Simulation summary

Crystal  Case  Functional  Remark  Result
HfF4(100) surface with one added formula unit of HfF4  reaction HfH* + F* + SiH4(g) → HfH2* + SiH3F(g) at the added Hf atom (originally bonded to 6 F), surface area of 1.52 nm² per cell  rev-vdW-DF2//r2SCAN+rVV10  not checked against measurements  ligand-uptake reaction energy 0.91 eV
amorphous Ga-Zn oxide (Ga:Zn = 2:1)  12 O atoms (those within 4 Å of the defect) at an O vacancy (charge 0; the missing O was bonded to 2 Ga and 1 Zn; nearest metals Ga at 1.5 Å, Ga at 1.7 Å, Zn at 2.6 Å, Zn at 3.2 Å and Ga at 3.6 Å)  r2SCAN  not checked against measurements; a learned potential made the glass  average initial-state O 1s core-level binding energy shift relative to the same atoms in the defect-free structure 0.01 eV
bare W(110)  C atom (in C4H10O2P; bonded to 3 H and C) of reacted BuPO3H2 (split into C4H10O2P (on W) and OH (on W)), coverage 0.67 per nm²  r2SCAN ΔSCF on r2SCAN+rVV10 geometries  its lab check passed, but had no case like this; other products may be lower  EB(C 1s) (EF = 0, calibrated to one experimental line) 284.61 eV
a-In-Zn-O (cation ratio In:Zn = 1:3)  Zn atom (bonded to 4 O; 2.08 Å from the defect) at an O vacancy (charge +2; the missing O was bonded to 1 In and 3 Zn; nearest metals Zn at 2.1 Å, Zn at 2.1 Å, In at 2.5 Å, Zn at 2.8 Å and In at 3.3 Å)  HSE06 on r2SCAN geometries  such values missed their lab check; a learned potential made the glass  electric quadrupole interaction constant C_Q(⁶⁷Zn) -21.8 MHz